{"formula": "8-formula-unit perovskite CaTiO3 cell containing 2 Y in place of Ti and 1 vacant O site", "case": "space group P1, fully optimized lattice, most stable atomic arrangement found", "xc": "r2SCAN+rVV10", "remark": "not checked against measurements", "Y effective coordination number": 5.8, "largest yttrium shift from the ideal position [Å]": 0.25, "average Ti bond length [Å]": 1.910, "shortest Ti bond length [Å]": 1.823, "Ti effective coordination number": 4.9, "largest titanium shift from the ideal position [Å]": 0.31}
{"formula": "yttrium and niobium co-doped HfO2, monoclinic P21/c polymorph, 12.5% and 12.5% of cation sites respectively", "case": "cell and ions relaxed to zero stress, single Hf24Y4Nb4O64 SQS cell", "xc": "r2SCAN+rVV10", "effective coordination number of yttrium": 6.7, "average bond length of Y [Å]": 2.242, "effective coordination number of hafnium": 6.7, "average bond length of Hf [Å]": 2.128, "effective coordination number of niobium": 6.4, "average bond length of Nb [Å]": 2.041}
{"formula": "monoclinic (P21/c) Hf0.5Zr0.5O2 where Al and Y occupy 3.12% and 3.12% of the cation sites and compensating vacancies occupy 1.56% of the O sites", "case": "cell and ions relaxed to zero stress, single Hf15Zr15AlYO63 SQS cell", "xc": "r2SCAN+rVV10", "effective coordination number of yttrium": 6.7, "average bond length of Y [Å]": 2.254, "effective coordination number of oxygen": 3.4, "average bond length of O [Å]": 2.125}
{"formula": "Pca21-phase HfO2 doped with 6.25% Y and 3.12% Ce (cation-site basis) and containing 1.56% compensating O vacancies (O-site basis)", "case": "cell and ions relaxed to zero stress, single Hf29Y2CeO63 SQS cell", "xc": "r2SCAN+rVV10", "effective coordination number of yttrium": 6.8, "average bond length of Y [Å]": 2.275, "effective coordination number of hafnium": 6.7, "average bond length of Hf [Å]": 2.129, "effective coordination number of cerium": 6.4, "average bond length of Ce [Å]": 2.268}
{"formula": "(Y, Gd)-codoped ZrO2 in the antipolar Pbca structure (6.25% and 6.25% cation substitution, respectively, with compensating vacancies at 3.12% of O sites)", "case": "cell and ions relaxed to zero stress, single Zr28Y2Gd2O62 SQS cell", "xc": "r2SCAN+rVV10", "effective coordination number of yttrium": 6.7, "average bond length of Y [Å]": 2.274, "effective coordination number of zirconium": 6.5, "average bond length of Zr [Å]": 2.140, "effective coordination number of gadolinium": 7.2, "average bond length of Gd [Å]": 2.356}
{"formula": "Y-doped antipolar orthorhombic Pbca Hf0.5Zr0.5O2 with 6.25% Y on the cation sites and 1.56% charge-compensating O vacancies on the O sites", "case": "Hf15Zr15Y2O63 SQS supercell, one configuration, matched to the polar phase's (111) plane at +1% biaxial strain, own lowest-energy orientation", "xc": "r2SCAN+rVV10", "effective coordination number of yttrium": 6.4, "average bond length of Y [Å]": 2.267, "effective coordination number of hafnium": 6.8, "average bond length of Hf [Å]": 2.140, "effective coordination number of zirconium": 6.7, "average bond length of Zr [Å]": 2.153}
{"formula": "(Y,Ga):ZrO2, tetragonal P42/nmc, 6.25% Y plus 6.25% Ga cation-site substitution with compensating vacancies on 3.12% of O sites", "case": "cell and ions relaxed to zero stress, single Zr28Y2Ga2O62 SQS cell", "xc": "r2SCAN+rVV10", "effective coordination number of yttrium": 7.8, "average bond length of Y [Å]": 2.324, "effective coordination number of zirconium": 6.6, "average bond length of Zr [Å]": 2.149, "effective coordination number of gallium": 4.1, "average bond length of Ga [Å]": 1.894}
{"formula": "antipolar orthorhombic (Pbca) HfO2 with Y on 3.12% of the cation sites, Sc on 3.12% of the cation sites and compensating vacancies on 1.56% of the O sites", "case": "stress-free, one quasi-random Hf30YScO63 cell", "xc": "r2SCAN+rVV10", "effective coordination number of yttrium": 6.8, "average bond length of Y [Å]": 2.259, "effective coordination number of hafnium": 6.8, "average bond length of Hf [Å]": 2.131, "effective coordination number of scandium": 5.9, "average bond length of Sc [Å]": 2.117}